crystal	symmetry	case	theory	remark	result
BiInSb2Te6	Pm	two-dimensional (2D) nanosheet, 2 layers thick	r2SCAN+D3(BJ)	-	theoretical Eg 0.24 eV
VPt3	Pm-3m	(311) surface, 7.0 Å film	HSE06	-	theoretical Eg 0.00 eV
KAgF4	I4/mcm	neutral Ag interstitial, 24-atom cell	PBEsol	doubtful	total magnetic moment per cell 1 μB
Cu2Sb2S5	C2/m	-	rVV10	-	DOS within ~0.2 eV of EF 0.612 states/eV per atom; Voigt–Reuss–Hill shear modulus 11.08 GPa; Hill-averaged Young's modulus 30.20 GPa; Poisson's ratio (Voigt–Reuss–Hill average) 0.363